Computed values

| crystal | space group | case | method | remark | result | experiment |
|---|---|---|---|---|---|---|
| β-InSe | P63/mmc | Hg substituting for In, 1 in 16 | rVV10 | doubtful | energy of substitution 1.12 eV | - |
| C40 NbSi2 | - | - | r²SCAN | - | a-axis length 4.794 Å; unit-cell parameter c 6.575 Å; crystal density 5.676 g/cc; mean distance to the closest neighbouring atom 2.574 Å; separation of the closest pair of atoms 2.556 Å | a = 4.795 Å (hexagonal), density 5.45 g/cm³ (hexagonal) |
| Mg2Hg3Zn2Te7 | Cm | Sb_Te center (site 5 of 7), doped with 7.14% antimony | HSE | - | theoretical maximum bandgap in the neighbourhood of the Fermi energy 0.944 eV; theoretical energy gap between occupied and unoccupied states 0.000 eV | - |
| Ni3Si | I4/mmm | V_Si^0 center, 32-atom host supercell | r2SCAN+rVV10 | doubtful: the average over energy may be far from the value at the Fermi level itself, and can even change the other way | density of states within about 0.4 eV of the Fermi energy 0.951 states/eV per atom | - |
| GaSn2As | I-42d | - | r²SCAN | - | single-crystal elastic constant C33 79.12 GPa; single-crystal elastic constant C44 37.99 GPa; ν_H 0.253; estimated Vickers hardness (empirical correlation) 4.527 GPa; polycrystalline longitudinal elastic wave velocity v_l 4.084 km s⁻¹; v_t (polycrystal) 2.347 km s⁻¹ | - |
| Hf2ZrNbN4 | P4/mmm | neutral Nb vacancy, 32-atom cell | r²SCAN | - | mean radial shift ⟨Δr⟩ of the defect's first neighbours (negative if inward) 0.045 Å; largest displacement of a host atom 0.050 Å | - |
| Fe8Ir | I4/mmm | (110) surface plane, film thickness 12.1 Å | N12 | doubtful: it includes the strain energy of another functional's geometry | surface energy per unit area 2.78 J/m^2 | - |
| BaSrCl4 | R-3m | - | GGA-PBEsol | - | mean atomic volume 29.5 A^3/atom | - |